Computed values

* tetragonal KAlSiO$_{4}$ (I$\bar{4}$), under biaxial strain of +3.6% in the (110) plane: r2SCAN+D4 theoretical lowest direct bandgap 5.075 eV
* AsTaO4 (Cm): HSE06 theoretical lowest direct bandgap 4.227 eV
* rhombohedral MgCd$_{3}$Te$_{3}$Se (R3m): PBEsol theoretical lowest direct bandgap 0.911 eV
* BaCaS2 (R-3m), +1.6% biaxial strain in the (0001) plane, other dimensions held: WC theoretical lowest direct bandgap 2.501 eV
* rhombohedral Li$_{4}$NCl (R$\bar{3}$m), under biaxial strain of +0.5% in the (0001) plane: rev-vdW-DF2 theoretical lowest direct bandgap 1.796 eV
* RbBa2TlI6 (R3): LDA theoretical lowest direct bandgap 3.779 eV
* wurtz-stannite MgCu$_{2}$SiSe$_{4}$: HISS+SOC theoretical lowest direct bandgap 2.576 eV
* orthorhombic Sr$_{2}$CdPSb (Cmc2$_{1}$): TASK theoretical lowest direct bandgap 1.381 eV